bare Cu(111) versus amorphous Si2N2O with 1.7 NH2, 3.4 OH and 3.4 NH per nm², initial uptake of HfCl4 after the inhibitor (dimethylamino)trimethylsilane (100 Pa; a full layer wherever it stays), p_precursor = 10 Pa by transition-state theory on rev-vdW-DF2//r2SCAN+rVV10 (no better than guessing on published processes) (remark: this method missed its lab check on sticking probabilities; first steps on ideal surfaces, not a film's selectivity; one patch of a glass that a learned potential made; the limits are for a further step that takes 1 s or no time; the slab has a lower form; this approach missed its lab check on selectivity; uptake on Si2N2O may be too low) → lower limit of log10 of the uptake-rate ratio Cu(111)/Si₂N₂O at 150 °C 16.3, lower limit of log10 of the uptake-rate ratio Cu(111)/Si₂N₂O at 250 °C 11.2, lower limit of log10 of the uptake-rate ratio Cu(111)/Si₂N₂O at 350 °C 7.7, upper limit of the common logarithm of the uptake rate on Cu(111) divided by that on Si₂N₂O, 150 °C 25.1, upper limit of the common logarithm of the uptake rate on Cu(111) divided by that on Si₂N₂O, 250 °C 21.3, upper limit of the common logarithm of the uptake rate on Cu(111) divided by that on Si₂N₂O, 350 °C 18.7